At the LAK on r2SCAN geometries level, an O atom (bonded to 2 In and 1 Ga; 3.13 Å from the defect) at an O vacancy (charge 0; the missing O was bonded to 1 In, 1 Ga and 1 Zn; nearest metals Ga at 1.4 Å, Zn at 1.8 Å, In at 2.2 Å, Zn at 3.0 Å and In at 3.5 Å) in amorphous InGaZnO4 of low density (5.24 g/cm³) (remark: such values missed their lab check; a learned potential made the glass) shows a ¹⁷O quadrupolar coupling constant C_Q of 5.33 MHz. According to HSE06, interstitial O near the interface of Si4O5N2 on Si(001) (5.0 Å into the amorphous Si4O5N2 from interface 2, bonded to 1 N + 1 Si at charge 0, bonded to 2 Si at charge -2) (remark: one site in one model; its depth differs with its charge; this method missed its lab check) has a thermodynamic charge-state transition energy (0/-2) from the top of the silicon valence band of 0.56 eV, a trap depth below the Si conduction band, 0/-2 transition of 0.57 eV, an E_t − E_v (0/-2), a-Si4O5N2 of 2.93 eV and a trap depth below the conduction band of amorphous Si4O5N2, 0/-2 transition of 3.08 eV. According to LDA, nonpolar layered hexagonal GaN in which the layers are held flat and scandium substitutes for 33.3% of all cations while occupying only alternate basal layers (stress-free, Ga32Sc16N48 cell) (remark: not checked against measurements) has a ΔE vs. wurtzite (B4) of 197.8 meV per formula unit. According to r2SCAN+rVV10, the reaction N-H* + Hf(NMe2)4 → N-Hf(NMe2)3* + HNMe2 (Hf(NMe2)4 = tetrakis(dimethylamido)hafnium) at a full inhibitor layer of CF3COOH (bound by CF3COOH + NH2* → C2O2F3* + NH3; 3.4 per nm²), less one molecule per cell, on a-Si3N4 slab terminated by NH2 (4.3 nm⁻²) and NH (4.3 nm⁻²) (1.16 nm² cell) (remark: one patch of a glass that a learned potential made; the slab has a lower form) has a reacting H-N distance at the transition state, shortest of 4 of 1.01 Å, a d(H–N)_TS, longest of 4 reacting pairs of 3.44 Å, a smaller reactive Hf-N separation at the transition state of 2.17 Å and a d_long(Hf-N) of the reacting pairs at the TS of 2.81 Å. According to r2SCAN+rVV10, single Mg atom on freestanding pristine monolayer 1H-WSe2 (at the transition state for passing through) has a vertical distance from the sheet midplane of 0.68 Å, a QTAIM charge of Mg of 1.60 e, a Mg magnetic moment (Hirshfeld) of 0.08 μB, a total magnetisation of 0 μB, a nearest-neighbour Mg–Se distance of 2.31 Å and a nearest-neighbour Mg–W distance of 2.53 Å. According to ωB97M-V//PBE0-D3(BJ), the gas-phase reaction Hf(OMe)3(OSiMe3) → Hf(OMe)3 + OSiMe3 (remark: not checked against measurements) has a bond strength as the dissociation enthalpy at T = 298 K of 567.2 kJ/mol, a ΔG (298 K, 1 bar) of 504 kJ/mol, a ΔG (500 K, 1 bar) of 456 kJ/mol and a ΔG (700 K, 1 bar) of 409 kJ/mol. At the r2SCAN+rVV10 level, P21/c-phase Hf0.75Zr0.25O2 with an uncompensated oxygen-vacancy concentration of 3.12% of oxygen sites (stress-free, one quasi-random Hf24Zr8O62 cell) (remark: not checked against measurements) shows a relative energy with respect to the ferroelectric Pca2_1 phase of -33.2 meV per formula unit. At the LDA level, P21/c-phase HfO2 with an uncompensated oxygen-vacancy concentration of 3.12% of oxygen sites (clamped to the polar phase's (001) plane at 0% biaxial strain, in its own lowest orientation, Hf32O62 cell) (remark: not checked against measurements) shows a mean static k value at fixed strain of 17.9, an ε_⊥ at constant strain (long axis ∥ film normal, twofold axis in the film plane) of 14.7, an ε_∞ (mean) of 5.59, a smallest principal value of ε_r^S (static) of 14.5, an intermediate principal static κ at fixed strain of 19.1 and a largest principal static relative permittivity ε^S of 20.2. At the r2SCAN+rVV10 level, one H2 molecule in amorphous TiSi2O6 (at one cell's bottleneck, in a ring of 1 Ti, 7 Si and 8 O atoms, centred 1.78 Å from the nearest atom of the undisturbed glass, closest contact H to O 2.24 Å) (remark: not checked against measurements; a learned potential made the glass) shows a permeation barrier (highest point on the lowest-barrier path through the glass, relative to the free gas) of 0.32 eV, a diffusion barrier (highest point on the lowest-barrier path through the glass, relative to the lowest-energy site) of 0.47 eV and a zero-point energy correction to the permeation barrier of 0.11 eV. At the optB88-vdW//PBE0-D3(BJ) level, the gas-phase reaction SiH3Br → SiH2 + HBr (remark: not checked against measurements) shows a ΔH_rxn at 298 K of 304.5 kJ/mol. At the CCSD(T)//ωB97X-D3(BJ) level, dissociative ionization of gaseous NiFCl into NiCl + F⁺ + 2 e⁻ by electron impact (remark: not checked against measurements) shows a thermodynamic threshold (T = 0 K) of 22.21 eV. At the ωB97M-V//ωB97X-D3(BJ) level, the gas-phase ion-pair formation e⁻ + RuCp(CO)2 → Ru(CO)2⁺ + Cp⁻ + e⁻ (remark: not checked against measurements) shows a thermodynamic threshold (T = 0 K) of 9.59 eV. According to optB86b-vdW, a stack of α-In2Se3-type Ga2Se3 (fourfold side up), α-In2Se3-type Ga2Se3 (fourfold side down) and α-In2Se3-type Ga2Se3 (fourfold side down) (bottom to top) in AcBbA BaAcB AbBcA stacking (sites lettered from the bottom, anions in capitals) (remark: not checked against measurements) has a cell parameter a (kept at the isolated-layer value) of 3.800 Å. According to r2SCAN + spin-orbit coupling, tetragonal La3Nb2N6 [I4/mmm, #139] (r2SCAN structure) has a specific Sharvin conductance, (001) plane of 0.0354 ×10¹⁵ S/m², a specific Sharvin conductance, (100) plane of 0.247 ×10¹⁵ S/m², a specific Sharvin conductance, (110) plane of 0.264 ×10¹⁵ S/m², a specific Sharvin conductance, (101) plane of 0.243 ×10¹⁵ S/m² and a specific Sharvin conductance, (111) plane of 0.262 ×10¹⁵ S/m². At the one-shot HSE06 on r2SCAN+rVV10 orbitals and geometries level, a vacuum-separated Hf0.5Zr0.5O2 (001) slab containing 6 cation layers and constructed from the monoclinic structure (space group P21/c) (Hf and Zr in alternate planes, with 1 × (O added as a peroxide) on each face per 27 Å² cell) (remark: this method missed its lab check; the k-mesh can miss a band edge) shows an ionization energy from the bulk VBM at the surface with the higher vacuum level of 8.61 eV and an IE from the bulk valence band edge (lower-E_vac face) of 8.27 eV. According to r2SCAN + one-dimensional multiphonon theory with HSE06 coupling, the vacancy–Cl complex (V_C–Cl_C) in 4H-SiC (on the hexagonal site of C and the hexagonal site of C, net spin 0 μB at charge +1 and 1 μB at charge 0) (remark: the carrier changes its orbital on the way; from an extrapolated curve; near or past the s-wave limit, so it only shows fast capture; such values missed their lab check badly, and real capture can be far faster) has a direct nonradiative multiphonon electron capture cross section at T = 300 K, initial charge state +1 of 1.7e-13 cm².